Calculated properties

compound & space group & system & functional & remark & defect–dislocation binding energy at EF = EV + 0.49 eV, positive for attraction [eV] & defect–dislocation binding energy at EF = EV + 1.72 eV, positive for attraction [eV] \\
\hline
cubic silicon carbide & F-43m & H interstitial at the C-core 30° Shockley partial dislocation, Burgers vector 1/6⟨112⟩, line along ⟨110⟩, glide plane (111), core structure: glide set, with its core atoms paired along the line, one defect per 12.3 Å of line & r²SCAN & this method missed its lab check in Si; the core shifts or is rebuilt, so it depends on the defects' spacing & 1.98 & 2.80 \\